{"compound": "bare Cu(100) slab", "system": "surface Cu atom (bonded to 8 Cu, and to 2 Si of the adsorbate; 0.1 Å above the adsorbate-free surface's top heavy atom) beside reacted Si2H6 (split into 2 × SiH3 (on Cu)), at a coverage of 0.99/nm²", "method": "r2SCAN+rVV10", "remark": "other products may be lower", "shortest bond length Cu-Cu [Å]": 2.49, "longest bond length Cu-Cu [Å]": 2.56, "bond length Cu-Si (to the adsorbate) [Å]": 2.40}